{"formula": "oxygen-vacancy–chlorine complex near the interface of m-HfO2(001) grown on a-SiO2", "case": "distance to interface 1 = 0.2 Å, in m-HfO2", "xc": "HSE06 hybrid DFT", "remark": "one site in one model; a metastable level; the defect moves or rebonds away from this site; includes a wider rearrangement of the stack; its depth differs with its charge; this method missed its lab check", "(+1/0) charge transition level above the VBM of monoclinic HfO2 [eV]": 4.81, "(0/-1) charge transition level above the VBM of monoclinic HfO2 [eV]": 3.96}